DFT results

We ran DD-RSH-CAM on As on Sb's site in stibnite Sb2S3 (Pnma) (on the 4c site with 5 S neighbours at a mean 2.70 Å) (remark: this charge state isn't settled) and found that its shortest As–S bond length, q = +2 is 2.23 angstrom, its magnitude of the As displacement from its lattice site for defect charge +2 is 0.41 angstrom, its shortest As–S bond length, q = 0 is 2.24 angstrom, its magnitude of the As displacement from its lattice site for defect charge 0 is 0.30 angstrom, its shortest As–S bond length, q = -2 is 2.26 angstrom and its magnitude of the As displacement from its lattice site for defect charge -2 is 0.81 angstrom.